{"compound": "L21 TiCu₂Al", "system": "iron dopant on a titanium site, substituted fraction x = 1/8", "method": "DFT-HSE06", "substitutional energy [eV]": 1.0}
{"compound": "NaVO₂F₂", "space_group": "P2₁", "system": "potassium dopant on a sodium site, substituted fraction x = 1/4", "method": "DFT-HSE06", "remark": "doubtful: it includes the strain energy of another functional's geometry", "substitutional energy [eV]": 0.0}
{"compound": "LaRhNiP₂", "space_group": "Cmme", "system": "cobalt dopant on a nickel site, substituted fraction x = 1/6", "method": "DFT-r2SCAN", "substitutional energy [eV]": 0.1}
{"compound": "AgGa₃As₂Se₂", "space_group": "P-4m2", "system": "lead dopant on a gallium site (next to 2 As and 2 Se), substituted fraction x = 1/12", "method": "BLYP", "remark": "doubtful: it includes the strain energy of another functional's geometry", "substitutional energy [eV]": 1.1}
{"compound": "TiPtSi", "space_group": "Pnma", "system": "niobium dopant on a titanium site, substituted fraction x = 1/8", "method": "GAM", "substitutional energy [eV]": 0.1}
{"compound": "Sr2NiGe", "space_group": "R3m", "system": "Zn substituting for Ge, 1 in 7", "method": "DFT (LDA)", "remark": "doubtful: it includes the strain energy of another functional's geometry", "substitutional energy [eV]": 1.2}
{"compound": "SrIrIn₂", "space_group": "Cmcm", "system": "potassium dopant on a strontium site, substituted fraction x = 1/8", "method": "DFT-PBEsol", "remark": "doubtful", "substitutional energy [eV]": 1.7}
{"compound": "Mg₂TiSiN₄", "space_group": "Pmn2₁", "system": "oxygen dopant on a nitrogen site (site 1 of 3), substituted fraction x = 1/16", "method": "DFT-PBEsol", "substitutional energy [eV]": -1.6}
{"compound": "NaCl", "space_group": "Immm", "system": "S substituting for Cl, under +0.75% of biaxial strain in the (110) plane, 1 in 16", "method": "revTPSS", "remark": "doubtful: it includes the strain energy of another functional's geometry", "substitutional energy [eV]": 3.4}
{"compound": "NiAl₃", "space_group": "Pnma", "system": "cadmium dopant on an aluminum site (3-fold site), substituted fraction x = 1/24", "method": "r2SCAN+SOC", "remark": "doubtful: it includes the strain energy of another functional's geometry", "substitutional energy [eV]": 1.1}
{"compound": "AgInS₂", "space_group": "Pmn2₁", "system": "arsenic dopant on a sulfur site (next to 1 Ag and 3 In), substituted fraction x = 1/16", "method": "DFT-r2SCAN", "substitutional energy [eV]": 0.7}
{"compound": "Ir₂CoGa₄", "space_group": "R-3m", "system": "ruthenium dopant on an iridium site, substituted fraction x = 1/8", "method": "DFT-r2SCAN", "substitutional energy [eV]": 0.7}
{"compound": "beta-PbO₂", "space_group": "P4₂/mnm", "system": "niobium dopant on a lead site, substituted fraction x = 1/8", "method": "DFT-PBEsol", "substitutional energy [eV]": -6.4}
{"compound": "Ni3Sn-type Ti₃In", "system": "cadmium dopant on an indium site, substituted fraction x = 1/6", "method": "DFT-PBEsol", "substitutional energy [eV]": 0.8}
{"compound": "Y₃TaO₇", "space_group": "P-1", "system": "nitrogen dopant on an oxygen site (site 1 of 7), substituted fraction x = 1/28", "method": "DFT-HSE06", "substitutional energy [eV]": 5.3}
{"compound": "Sn₃Si₃CGe₅", "space_group": "Cm", "system": "phosphorus dopant on a germanium site (site 1 of 5), substituted fraction x = 1/15", "method": "DFT-r2SCAN", "substitutional energy [eV]": 0.0}
{"compound": "Hf₂TiN₃", "space_group": "P2₁/m", "system": "sulfur dopant on a nitrogen site (next to 5 Hf and 1 Ti), substituted fraction x = 1/12", "method": "MS-PBEl", "remark": "doubtful: it includes the strain energy of another functional's geometry", "substitutional energy [eV]": 3.0}
{"compound": "CuSbS", "space_group": "Pnma", "system": "niobium dopant on an antimony site, substituted fraction x = 1/8", "method": "r2SCAN+D3(BJ)", "remark": "doubtful", "substitutional energy [eV]": 1.0}
{"compound": "Cd2STe", "space_group": "P3m1", "system": "N substituting for S (site 2 of 3), 1 in 9", "method": "WC", "remark": "doubtful: it includes the strain energy of another functional's geometry", "substitutional energy [eV]": 3.3}
{"compound": "Ta₂Si", "space_group": "I4/mcm", "system": "ruthenium dopant on a tantalum site, substituted fraction x = 1/16", "method": "DFT-PBEsol", "substitutional energy [eV]": 0.4}
{"compound": "Hf₃Ge₂", "space_group": "P4/mbm", "system": "beryllium dopant on a germanium site, substituted fraction x = 1/12", "method": "r2SCAN+SOC", "remark": "doubtful: it includes the strain energy of another functional's geometry", "substitutional energy [eV]": 1.5}
{"compound": "Zr₂TiSn₂Se₁₀", "space_group": "P3m1", "system": "indium dopant on a tin site (site 1 of 2), substituted fraction x = 1/6", "method": "MS1", "remark": "doubtful: it includes the strain energy of another functional's geometry", "substitutional energy [eV]": 0.6}
{"compound": "FeCo₈Ni", "space_group": "Pm", "system": "silver dopant on an iron site, substituted fraction x = 1/4", "method": "DFT-PBEsol", "substitutional energy [eV]": 1.3}
{"compound": "Ge₃P₄", "space_group": "P-43m", "system": "boron dopant on a germanium site, substituted fraction x = 1/24", "method": "vdW-DF-C09", "remark": "doubtful: it includes the strain energy of another functional's geometry", "substitutional energy [eV]": 0.6}
{"compound": "orthorhombic La₂CoO₄", "system": "sulfur dopant on an oxygen site (6-fold site), substituted fraction x = 1/16", "method": "DFT-r2SCAN", "remark": "doubtful: two programs disagree under PBEsol", "substitutional energy [eV]": 3.8}
{"compound": "Hf₅Zr₂C₃N₄", "space_group": "Cm", "system": "sulfur dopant on a nitrogen site (site 3 of 4), substituted fraction x = 1/12", "method": "r2SCAN+D3(BJ)", "substitutional energy [eV]": 1.9}
{"compound": "K₂HF", "space_group": "P4/mmm", "system": "barium dopant on a potassium site (next to 4 F and 2 H), substituted fraction x = 1/16", "method": "DFT-r2SCAN", "substitutional energy [eV]": 1.0}
{"compound": "CdIn2Se4", "space_group": "Fmm2", "system": "Sc substituting for In (site 2 of 2), 1 in 8", "method": "DFT-r2SCAN", "substitutional energy [eV]": -2.3}
{"compound": "CuBS₂", "space_group": "I-42d", "system": "oxygen dopant on a sulfur site, substituted fraction x = 1/16", "method": "SOGGA", "remark": "doubtful: it includes the strain energy of another functional's geometry", "substitutional energy [eV]": -1.5}
{"compound": "Nb4CuSi", "space_group": "P4/mcc", "system": "Au substituting for Cu, 1 in 4", "method": "optB86b-vdW", "remark": "doubtful: it includes the strain energy of another functional's geometry", "substitutional energy [eV]": 0.0}
{"compound": "Hf4ZrS5Se5", "space_group": "Cm", "system": "Bi substituting for Se (site 5 of 5), 1 in 10", "method": "vdW-DF-C09", "remark": "doubtful: it includes the strain energy of another functional's geometry", "substitutional energy [eV]": 2.7}
{"compound": "Cu₂Sn", "space_group": "P4/nmm", "system": "cadmium dopant on a tin site, substituted fraction x = 1/8", "method": "r2SCAN+SOC", "remark": "doubtful", "substitutional energy [eV]": 0.3}